Compound  Space group  System  Functional  Remark  Density of electronic states g(E) within roughly 0.4 eV on either side of the Fermi level [states/eV per atom]
Pt3Ag  P-6m2  neutral Pt vacancy (next to 3 Ag and 9 Pt), 36-atom cell  PBEsol  -  1.129
Ca5AuSi2  Fmmm  Bi-on-Si substitution, 1-in-8 replacement  PBEsol  doubtful: the average over energy may be far from the value at the Fermi level itself, and can even change the other way  0.564